Calculated properties

Formula  Symmetry  System  Functional  Result
Sc-Rh-Pd-Cd compound ScRhPdCd  F-43m  -  r²SCAN  lowest ω<sub>opt</sub>(Γ) (< 0 if imaginary) 133.6 cm⁻¹
Ca<sub>2</sub>SnGeS<sub>4</sub>  P2/m  in the unit cell of Ca<sub>2</sub>SnGeSe<sub>4</sub>  evGW0@r²SCAN  theoretical VBM–CBM gap 2.14 eV